Crystal & Space group & Theory & Result \\
\hline
AcAsO$_4$ & No. 88 & r2SCAN & density 7.07 g/cm³; energy above competing phases 27 meV/atom; cohesive energy 5.58 eV/atom \\
LiGeBS$_4$ & No. 82 & DD-r2SCANH with spin-orbit coupling & calculated band gap 4.0 eV \\
BaSi$_2$B$_2$O$_8$ & No. 147 & r2SCAN & density 3.61 g/cm³; energy above competing phases 11 meV/atom; cohesive energy 6.56 eV/atom \\
CsHfIO6 & P312 & r2SCAN+rVV10 & static dielectric constant 7 \\